[WC] trigonal Al3Cu (10-10) [P-3m1], 4.8 Å film (remark: doubtful): density of states within about 0.2 eV of the Fermi level = 0.210 states/eV per atom
[PET-OMAD-S (machine-learned potential)] tetragonal Ba2BiCaN [P4/mmm]: bulk modulus = 39 GPa
[r²SCAN] tetragonal CuO4Sr2 [I4/mmm]: lattice constant a = 3.854 Å, lattice constant c = 12.30 Å, density = 5.505 g/cm³, mean distance to the nearest neighbour = 2.087 Å, shortest distance between two atoms = 1.922 Å [observed: a = 3.795, c = 12.507 Å (oxygen content 4-δ)]
[optB88-vdW] Ta3NbS8 [P-3m1], sheet, 1 layer (remark: doubtful: it includes the strain energy of another functional's geometry): formation energy = -1.2 eV/atom
[GGA-PBEsol] C3Nb4Si MAX phase: density of states within about 0.4 eV of the Fermi level = 0.409 states/eV per atom
[PET-OMat-S (machine-learned potential)] monoclinic Al5AsGaPSb4 [Pm]: bulk modulus = 55 GPa
[DFT-LDA] rhombohedral FeNi (10-10) [R-3m], 4.3 Å film: density of states within about 0.2 eV of the Fermi level = 1.139 states/eV per atom, spin polarisation near the Fermi level = -70.18 %, largest spin moment on one atom = 2.936 μB
[r2SCAN+rVV10] TaVH [Fdd2], (010) surface, 6.8 Å film: computed band gap = 0.0 eV
[GGA-PBEsol] monoclinic GePt2Si [P2_1/m]: lattice constant a = 5.656 Å, lattice constant b = 3.644 Å, lattice constant c = 6.039 Å, density = 13.10 g/cm³, mean distance to the nearest neighbour = 2.440 Å, β of the conventional cell = 90.33 °
[GGA-PBE] Cd3HgZnSe5 [Cm] (remark: doubtful: the gap is so narrow that the bands may be inverted): hole mass (harmonic mean over directions) = 0.093 m_e
[GGA-PBE] monoclinic GeN4Si2 (010) [P2_1/m], 7.5 Å film: electron affinity = 4.9 eV
[vdW-DF-cx] orthorhombic Hf3O8Ti [Fmm2]: computed widest gap near the Fermi level = 3.351 eV, computed gap between filled and empty levels = 3.351 eV
[PBE0@PBE] FeOCl-type INZr, two-dimensional crystal, 1 layer: electron affinity = 3.6 eV
[GGA-PBE] hexagonal CTa [P6_3mc], P on the Ta site (site 2 of 2), 1 in 16: density of states within about 0.4 eV of the Fermi level = 0.347 states/eV per atom
[WC] rhombohedral Cd2SSe (11-20) [R3m], 6.4 Å film: ionization potential = 5.8 eV
[DFT-LDA] Cd3HgSe2Te2 [Pmm2], As substituting for Te (next to 4 Cd), under -1% of biaxial strain in the (001) plane ({001} on the underlying tetragonal axes), 25% As: lattice constant a = 4.380 Å, lattice constant b = 4.383 Å, lattice constant c = 12.31 Å, mean distance from the doped site to its 4 nearest neighbours = 2.560 Å, change in volume per atom = -1.995 %
[GGA-PBEsol] orthorhombic B2Fe (100) [Pnma], 7.2 Å film: work function = 5.4 eV
[GGA-PBE] tetragonal HfO4Zr [P-4m2], Si on the Hf site, 1 in 4: lattice constant a = 3.611 Å, lattice constant c = 5.094 Å, mean distance from the doped site to its 4 nearest neighbours = 1.705 Å, change in volume per atom = -2.774 %
[GGA-PBEsol] rhombohedral Co3GaS2Sn [R-3m], Zn on the Ga site, 1 in 4: substitution energy = 0.5 eV
[GGA-PBEsol] Ti [P6/mmm], (0001) surface, 12.1 Å film: density of states within about 0.2 eV of the Fermi level = 0.970 states/eV per atom
[PET-MAD-S 1.6 (machine-learned potential)] orthorhombic SSeSn (110) [Imma], 5.3 Å film: surface energy = 0.3 J/m2
[MACE-MPA-0 (machine-learned potential)] trigonal BiPdPtSb [P3m1]: bulk modulus = 102 GPa
[DFT-LDA] trigonal Co2Pd (11-20) [P-3m1], 5.3 Å film: work function = 4.6 eV
[DFT-LDA] orthorhombic GeSi3 [Imm2], C on the Ge site, 1 in 8: computed gap between filled and empty levels = 0.000 eV